Relaxed structures from a DFT study of Zr on In's site in InAl3P4 (P-43m)

They can include metastable forms and reference structures, such as a clean host or a free molecule. Learned potentials proposed many of the starting structures, and made any amorphous part.

A periodic cell (Al18In5P24Zr, charge -2, net moment 3 μB), relaxed in HSE06:
48
Lattice="-5.5794 -5.5794 5.5794 -5.5794 5.5794 5.5794 -5.5794 0 -11.1589" pbc="T T T"
P -7.02 1.446 -7.05
Al -8.391 -2.801 -5.572
In -5.562 0.002 -5.599
Al -8.373 2.778 -5.613
Zr -11.156 5.559 -5.568
P -9.686 -4.111 -4.11
P -7.024 -1.438 -4.141
P -9.699 1.462 -4.123
Al -11.147 -2.798 -2.816
Al -5.577 -2.761 -2.792
Al -8.366 0 -2.796
Al -2.788 0.028 -2.794
Al -11.185 2.774 -2.792
P -4.104 -1.461 -1.46
P -9.712 -1.438 -1.452
P -7.033 1.469 -1.465
P -9.698 4.118 -1.474
P -7.025 -4.106 -1.447
P -12.62 1.443 -1.437
Al -8.362 -2.754 -0.003
In -11.163 -0.004 0.016
In -5.57 0 -0.025
Al -8.368 2.81 -0.004
P -9.706 -4.104 1.436
P -7.016 -1.438 1.449
P -4.122 1.444 1.437
P -12.631 -1.46 1.455
P -1.483 -1.479 1.48
P -9.703 1.469 1.455
P -7.039 4.123 1.461
Al -11.157 -2.764 2.781
Al -5.587 -2.811 2.813
Al -13.946 0.023 2.788
Al -8.368 0.002 2.784
Al -2.784 0 2.777
Al -5.559 2.777 2.786
P -7.043 -4.123 4.113
P -9.706 -1.444 4.128
P -4.13 -1.449 4.128
P -7.039 1.456 4.12
Al -8.347 -2.807 5.565
In -11.166 0 5.584
In -5.576 0.01 5.577
Al -8.367 2.772 5.603
P -7.028 -1.447 7.023
P -9.715 1.442 7.043
Al -8.377 -0.002 8.378
P -9.684 -1.474 9.676

A periodic cell (Al18In5P24Zr, charge +1), relaxed in DD-RSH-CAM:
48
Lattice="-5.5794 -5.5794 5.5794 -5.5794 5.5794 5.5794 -5.5794 0 -11.1589" pbc="T T T"
P -7.036 1.462 -7.028
Al -8.345 -2.768 -5.605
In -5.576 -0.001 -5.574
Al -8.357 2.783 -5.552
P -9.703 -4.118 -4.127
P -7.034 -1.46 -4.123
P -9.698 1.448 -4.122
Al -11.179 -2.767 -2.772
Al -8.363 -0.005 -2.789
Al -2.806 -0.019 -2.809
Al -11.126 2.782 -2.78
Al -5.581 2.782 -2.787
P -7.036 -4.12 -1.464
P -9.692 -1.463 -1.461
P -4.129 -1.455 -1.462
P -12.605 1.462 -1.463
P -7.037 1.453 -1.458
P -9.697 4.128 -1.452
Al -8.367 -2.799 -0.002
In -11.146 -0.002 -0.007
In -5.586 -0.002 -0.003
Al -8.367 2.783 -0.003
P -7.037 4.13 1.444
P -9.7 -4.12 1.458
P -12.604 -1.453 1.454
P -7.04 -1.46 1.453
P -9.698 1.453 1.452
P -4.131 1.463 1.458
Al -5.557 -2.769 2.765
Al -13.928 -0.019 2.802
Al -8.372 -0.005 2.782
Al -2.802 0.029 2.803
Al -11.156 2.782 2.779
Al -5.611 2.784 2.774
P -7.031 -4.12 4.122
P -9.699 -1.463 4.114
P -4.118 -1.45 4.116
P -7.038 1.448 4.116
P -4.135 4.133 4.131
Al -8.38 2.78 5.547
Zr -5.582 -5.564 5.583
Al -8.389 -2.769 5.599
In -11.156 -0.002 5.563
In -5.577 0.007 5.575
P -7.038 -1.446 7.036
P -9.701 1.46 7.023
P -7.029 4.128 7.026
Al -8.355 0.029 8.352

A periodic cell (Al18In5P24Zr, charge -1, net moment 2 μB), relaxed in DD-RSH-CAM:
48
Lattice="-5.5794 -5.5794 5.5794 -5.5794 5.5794 5.5794 -5.5794 0 -11.1589" pbc="T T T"
P -7.041 -1.465 -9.692
P -7.029 1.448 -7.057
Zr -11.153 -5.568 -5.575
Al -8.367 -2.787 -5.565
In -5.566 0.006 -5.606
Al -8.371 2.784 -5.61
P -9.683 -4.105 -4.108
P -7.017 -1.436 -4.129
P -9.702 1.463 -4.127
Al -11.14 -2.785 -2.795
Al -5.577 -2.783 -2.791
Al -8.371 0.008 -2.8
Al -2.783 0.02 -2.791
Al -11.184 2.781 -2.793
P -4.107 -1.466 -1.468
P -7.037 1.459 -1.462
P -9.694 4.116 -1.474
P -7.023 -4.119 -1.443
P -9.703 -1.434 -1.445
P -12.628 1.444 -1.449
Al -8.369 -2.781 -0.003
In -11.172 0.003 0.014
In -5.564 -0.001 -0.021
Al -8.372 2.795 -0.005
P -9.705 -4.118 1.445
P -7.033 -1.439 1.44
P -4.118 1.449 1.444
P -12.631 -1.461 1.46
P -9.7 1.459 1.458
P -7.046 4.115 1.46
Al -11.165 -2.785 2.779
Al -5.595 -2.791 2.79
Al -13.946 0.023 2.79
Al -8.363 0.006 2.792
Al -2.795 -0.023 2.784
Al -5.557 2.792 2.787
P -7.049 -4.109 4.11
P -4.128 -1.465 4.129
P -9.715 -1.445 4.114
P -7.032 1.463 4.12
Al -8.369 -2.788 5.56
In -11.159 -0.002 5.597
In -5.576 0 5.575
Al -8.36 2.79 5.601
P -7.026 -1.461 7.023
P -9.705 1.454 7.043
Al -8.371 -0.023 8.362
P -9.693 -1.464 9.692

A periodic cell (Al18In5P24Zr, net moment 1 μB), relaxed in DD-RSH-CAM:
48
Lattice="-5.5794 -5.5794 5.5794 -5.5794 5.5794 5.5794 -5.5794 0 -11.1589" pbc="T T T"
P -7.013 1.445 -7.046
P -9.701 4.097 -7.029
Al -8.344 -2.762 -5.589
In -5.554 0.003 -5.588
Al -8.354 2.768 -5.588
P -9.689 -4.092 -4.14
P -7.016 -1.436 -4.13
P -9.696 1.448 -4.126
Al -11.156 -2.775 -2.791
Al -5.577 -2.785 -2.798
Al -8.362 0.003 -2.792
Al -2.787 0.003 -2.785
Al -11.152 2.779 -2.79
P -7.043 -4.114 -1.466
P -4.119 -1.461 -1.458
P -9.698 -1.447 -1.457
P -12.614 1.454 -1.457
P -7.031 1.459 -1.457
P -9.693 4.123 -1.469
Al -8.369 -2.784 -0.003
In -11.159 0 -0.004
In -5.573 0 -0.009
Al -8.367 2.793 -0.004
P -12.615 -1.459 1.447
P -7.036 -1.444 1.446
P -9.705 1.46 1.447
P -9.695 -4.116 1.458
P -4.123 1.455 1.45
P -7.04 4.126 1.459
Al -11.16 -2.784 2.788
Al -5.581 -2.776 2.78
Al -13.948 0.003 2.775
Al -8.374 0.004 2.782
Al -2.781 0.003 2.782
Al -5.585 2.78 2.783
P -7.049 -4.09 4.13
P -9.718 -1.437 4.12
P -4.117 -1.446 4.113
P -7.04 1.447 4.119
Zr -5.582 -5.57 5.576
Al -8.392 -2.762 5.581
In -11.18 0.004 5.575
In -5.577 0 5.574
Al -8.383 2.767 5.582
P -7.041 -1.443 7.036
P -9.724 1.443 7.038
P -7.038 4.097 7.024
Al -8.376 0.004 8.371

A periodic cell (Al18In5P24Zr, charge -3), relaxed in DD-RSH-CAM:
48
Lattice="-5.5794 -5.5794 5.5794 -5.5794 5.5794 5.5794 -5.5794 0 -11.1589" pbc="T T T"
P -7.05 1.51 -7.016
Al -8.358 -2.797 -5.619
In -11.137 -0.044 -5.598
In -5.584 0.03 -5.6
Al -8.413 2.891 -5.602
P -9.669 -4.148 -4.177
P -9.675 1.45 -4.158
P -7.031 -1.449 -4.142
Al -11.158 -2.851 -2.859
Al -5.585 -2.782 -2.798
Al -13.948 -0.037 -2.783
Al -8.367 0.002 -2.809
Al -2.768 0.012 -2.79
Al -11.105 2.738 -2.792
P -7.044 -4.106 -1.457
P -9.705 -1.468 -1.488
P -4.118 -1.454 -1.461
P -12.595 1.423 -1.459
P -7.038 1.467 -1.456
P -9.697 4.125 -1.462
Al -8.366 -2.766 -0.008
In -11.138 -0.019 -0.004
In -5.56 0.026 0.009
Al -8.368 2.792 0.005
Zr -0.237 -0.059 0.232
P -7.022 -1.45 1.448
P -7.048 4.142 1.447
P -9.707 -4.102 1.454
P -12.608 -1.445 1.47
P -9.702 1.461 1.463
P -4.15 1.516 1.473
Al -2.734 0.099 2.727
Al -11.15 -2.771 2.791
Al -5.538 -2.801 2.774
Al -13.954 0.009 2.759
Al -8.346 0.007 2.787
Al -5.568 2.895 2.839
P -6.984 -4.148 4.081
P -9.671 -1.465 4.124
P -4.072 -1.433 4.071
P -7.005 1.453 4.105
Al -8.376 2.733 5.53
Al -8.307 -2.85 5.572
In -11.158 -0.007 5.55
P -7.03 -1.471 7.026
P -9.699 1.416 7.021
P -7.172 3.952 7.165
P -9.775 -1.295 9.776

A periodic cell (Al18In5P24Zr, charge -3), relaxed in DD-RSH-CAM:
48
Lattice="-5.5794 -5.5794 5.5794 -5.5794 5.5794 5.5794 -5.5794 0 -11.1589" pbc="T T T"
Zr -5.736 -0.037 -11
P -7.038 1.484 -7.031
Al -8.369 -2.796 -5.605
In -5.572 0.023 -5.591
Al -8.397 2.839 -5.605
P -9.677 -4.115 -4.141
P -7.027 -1.445 -4.143
P -9.684 1.453 -4.139
Al -11.153 -2.828 -2.836
Al -5.582 -2.773 -2.798
Al -13.953 -0.017 -2.779
Al -8.36 0.003 -2.8
Al -2.775 0.015 -2.791
Al -11.135 2.735 -2.779
P -7.043 -4.102 -1.465
P -9.701 -1.452 -1.473
P -4.113 -1.455 -1.459
P -7.029 1.47 -1.46
P -9.704 4.125 -1.472
P -12.606 1.423 -1.444
Al -8.361 -2.755 -0.009
In -11.146 -0.021 0.011
In -5.566 0.014 0.001
Al -8.373 2.798 -0.004
P -9.697 -4.097 1.45
P -12.619 -1.458 1.466
P -7.013 -1.452 1.452
P -9.699 1.464 1.457
P -4.136 1.496 1.458
P -7.05 4.128 1.452
Al -2.729 0.075 2.72
Al -11.148 -2.765 2.791
Al -5.55 -2.805 2.794
Al -13.954 0.013 2.767
Al -8.353 0.003 2.782
Al -5.568 2.847 2.82
P -7.023 -4.121 4.097
P -9.683 -1.449 4.121
P -4.078 -1.429 4.078
P -7.025 1.455 4.112
Al -8.325 -2.824 5.569
In -11.176 -0.011 5.554
In -5.559 -0.022 5.56
Al -8.392 2.731 5.558
P -7.027 -1.455 7.026
P -9.717 1.413 7.031
P -7.127 3.976 7.118
P -9.74 -1.364 9.741

A periodic cell (Al18In5P24Zr, charge -2, net moment 3 μB), relaxed in DD-RSH-CAM:
48
Lattice="-5.5794 -5.5794 5.5794 -5.5794 5.5794 5.5794 -5.5794 0 -11.1589" pbc="T T T"
P -7.023 1.449 -7.051
Al -8.39 -2.8 -5.572
In -5.562 0.001 -5.599
Al -8.374 2.779 -5.613
Zr -11.157 5.559 -5.568
P -9.688 -4.113 -4.113
P -7.027 -1.441 -4.138
P -9.697 1.464 -4.12
Al -11.147 -2.798 -2.816
Al -5.577 -2.761 -2.791
Al -8.366 0 -2.796
Al -2.788 0.027 -2.794
Al -11.185 2.775 -2.793
P -4.101 -1.463 -1.462
P -9.709 -1.442 -1.456
P -7.035 1.471 -1.466
P -9.697 4.116 -1.478
P -7.027 -4.104 -1.45
P -12.622 1.445 -1.44
Al -8.362 -2.754 -0.003
In -11.163 -0.005 0.015
In -5.57 -0.001 -0.025
Al -8.368 2.811 -0.004
P -9.703 -4.102 1.439
P -4.12 1.447 1.44
P -12.633 -1.462 1.457
P -1.482 -1.476 1.479
P -7.019 -1.441 1.451
P -9.702 1.471 1.456
P -7.041 4.121 1.464
Al -11.158 -2.764 2.781
Al -5.587 -2.811 2.812
Al -13.946 0.022 2.787
Al -8.369 0.002 2.784
Al -2.785 0.001 2.778
Al -5.559 2.778 2.787
P -7.042 -4.125 4.115
P -4.128 -1.453 4.126
P -9.703 -1.447 4.125
P -7.041 1.458 4.118
Al -8.348 -2.807 5.565
In -11.166 -0.001 5.584
In -5.576 0.01 5.577
Al -8.365 2.772 5.603
P -7.03 -1.45 7.025
P -9.712 1.445 7.045
Al -8.376 -0.002 8.377
P -9.686 -1.47 9.679
